Formula	Symmetry	Method	Result	experiment
NaFeO2	I-42d	r2SCAN meta-GGA	theoretical density 3.46 g/cm3; E_hull (compound itself excluded from the hull) 12 meV per atom; cohesive energy Ec 4.64 eV/atom	NaFeO2 (phase not stated): density 4.05 g/cm³
CoFe3Si4	R3, no. 146	DFT (PBE)	theoretical density 6.36 g/cm3; E_hull (compound itself excluded from the hull) 7 meV per atom; cohesive energy Ec 5.27 eV/atom; density of states at the Fermi energy 0.77 per eV per atom	-
tricobalt tetraoxide (Co3O4)	Fd-3m, no. 227	r2SCAN meta-GGA	theoretical density 6.14 g/cm3; E_hull (compound itself excluded from the hull) -98 meV per atom; cohesive energy Ec 5.01 eV/atom	density 6.07 g/cm³ (cubic, 298 K), cohesive energy 3162 kJ/mol (298.15 K, atomisation enthalpy at 298 K)
Cr2Li5As4	I-4, no. 82	DFT (PBE)	theoretical density 3.47 g/cm3; E_hull (compound itself excluded from the hull) 110 meV per atom; cohesive energy Ec 2.96 eV/atom; density of states at the Fermi energy 0.25 per eV per atom	-